Computed values

| crystal | system | theory | mixing energy relative to isostructural Bi₅SbTe₉ and Bi₅SbSe₉ sheets [meV/atom] |
|---|---|---|---|
| Bi₅SbTe₂Se₇ | 2D sheet | PBEsol | 22.43 |